Simulation summary

formula	system	functional	remark	defect formation enthalpy in charge state +1 [eV]	defect formation enthalpy in charge state 0 [eV]	defect formation enthalpy in charge state -1 [eV]
a-GeO2	Sb-for-Ge substitution, mean over sites, Fermi level at the valence band's top, against rhombohedral Sb and Ge	r2SCAN meta-GGA	the same calculation in HSE06 failed its lab check; a learned potential made the glass	0.03	2.32	4.59